Crystal  Space group  System  Functional  Strain perpendicular to the (0001) plane [%]
Ge3Ga2Te6  R3m  +2% biaxial strain in the (0001) plane  rev-vdW-DF2  -2.281
rhombohedral Co<sub>3</sub>FeMnNi<sub>3</sub>  R-3m, rhombohedral  +0.75% biaxial strain in the (0001) plane  DFT-PBEsol  -0.342
hexagonal CuSe  -  +0.8% biaxial strain in the (0001) plane  DFT-PBEsol  -0.346
rhombohedral Sb<sub>2</sub>Te<sub>3</sub>  R-3m, rhombohedral  -0.5% biaxial strain in the (0001) plane  PBE+D3(BJ)  0.548
delafossite AlCuO<sub>2</sub>  R-3m, rhombohedral  -0.8% biaxial strain in the (0001) plane  DFT-PBEsol  0.258
hexagonal Fe<sub>5</sub>Y  P6/mmm, hexagonal  -2% biaxial strain in the (0001) plane  DFT-PBEsol  1.264
trigonal Ge<sub>3</sub>Si  P3m1, trigonal  +1.5% biaxial strain in the (0001) plane  DFT (r2SCAN)  -0.409
trigonal Ga<sub>3</sub>InSe<sub>3</sub>Te  P3m1, trigonal  +1% biaxial strain in the (0001) plane  PBE+D3(BJ)  -0.706
1T-PtSe<sub>2</sub>  P-3m1, trigonal  -2% biaxial strain in the (0001) plane  PBE+D3(BJ)  2.948
ferroelectric LiTaO3  R3c  +0.5% biaxial strain in the (0001) plane  DFT-PBE  -0.295
1T-HfS<sub>2</sub>  -  -3.6% biaxial strain in the (0001) plane  PBE+D3(BJ)  1.190
hexagonal AgAl  P-6m2, hexagonal  +1.6% biaxial strain in the (0001) plane  DFT-PBEsol  -1.113
hexagonal Pt<sub>3</sub>Ru<sub>5</sub>  P-6m2, hexagonal  +2% biaxial strain in the (0001) plane  DFT (r2SCAN)  -1.643
trigonal CdS<sub>2</sub>Zn  P3m1, trigonal  +2% biaxial strain in the (0001) plane  DFT-PBEsol  -1.481
WC-type CCr  P-6m2, hexagonal  -1% biaxial strain in the (0001) plane  DFT-PBEsol  0.486
rhombohedral Pt<sub>2</sub>Sb<sub>2</sub>SnTe<sub>6</sub>  R3m, rhombohedral  -1% biaxial strain in the (0001) plane  rev-vdW-DF2  1.470